{"formula": "Cs2RbWO3F3", "sg": "R3, #146", "xc": "HSE06", "remark": "doubtful: it includes the strain energy of another functional's geometry", "energy of mixing from Rb3WO3F3 and Cs3WO3F3 in the R3 structure [meV/atom]": -17.83}